[r2SCAN+rVV10] bare Rh(111) surface, MoO2Cl2 adsorbed on a full inhibitor layer of aniline (bound by aniline → C6H6N* + ½ H2; 3.0 per nm²), less one molecule per cell,, simulation cell cross-section 0.99 nm² (remark: r2SCAN+rVV10's magnetism here may be an artefact): minimum O(molecule)–Rh(surface) distance = 2.05 angstrom, minimum Mo(molecule)–Rh(surface) distance = 2.55 angstrom, z-position of the precursor Mo relative to the top heavy atom of the undisturbed layer = 0.1 angstrom, net Bader charge of the adsorbed molecule = -0.83 e